[DFT (r2SCAN)] V4ZnAlC2 in P-6m2 (remark: metallic, and in good metals electrons carry most of the heat): electronic heat conductivity λ_e at 300 K by the Wiedemann–Franz–Lorenz law = 15 W/(m·K), bulk-to-shear modulus ratio = 1.49, longitudinal sound velocity = 7.73 km s⁻¹, transverse sound velocity = 4.60 km s⁻¹, Debye velocity = 5.09 km s⁻¹, Debye temperature (Θ_D) = 665 K, minimum lattice contribution to the thermal conductivity = 1.8 W/(m·K)
[DFT (r2SCAN)] TaW2Mo5 in I4/mmm (remark: metallic, and in good metals electrons carry most of the heat): electronic heat conductivity λ_e at 300 K by the Wiedemann–Franz–Lorenz law = 160 W/(m·K), bulk-to-shear modulus ratio = 2.14, longitudinal sound velocity = 5.80 km s⁻¹, transverse sound velocity = 3.11 km s⁻¹, Debye velocity = 3.47 km s⁻¹, Debye temperature (Θ_D) = 411 K, minimum lattice contribution to the thermal conductivity = 1.1 W/(m·K)
[DFT (r2SCAN)] HfCuZn in P-6m2 (remark: metallic, and in good metals electrons carry most of the heat): Wiedemann–Franz estimate of the electron thermal conductivity in PBEsol at 300 K = 22 W/(m·K), bulk-to-shear modulus ratio = 2.51, longitudinal sound velocity = 4.21 km s⁻¹, transverse sound velocity = 2.15 km s⁻¹, Debye velocity = 2.41 km s⁻¹, Debye temperature (Θ_D) = 286 K, minimum lattice contribution to the thermal conductivity = 0.76 W/(m·K)
[r²SCAN+rVV10] Y5SnTe4 in I4/m (remark: metallic, and in good metals electrons carry most of the heat): r²SCAN Wiedemann-Franz electronic thermal conductivity κ_el at 300 K = 23 W/(m·K), bulk-to-shear modulus ratio = 1.90, longitudinal sound velocity = 4.26 km s⁻¹, transverse sound velocity = 2.37 km s⁻¹, Debye velocity = 2.64 km s⁻¹, Debye temperature (Θ_D) = 255 K, minimum lattice contribution to the thermal conductivity = 0.53 W/(m·K)